Within r2SCAN+rVV10, brannerite-type magnesium metavanadate is found to have a formation energy from the elements of -2.70 eV per atom. In the lab, it shows a formation enthalpy of -526.19 kcal/mol (298 K).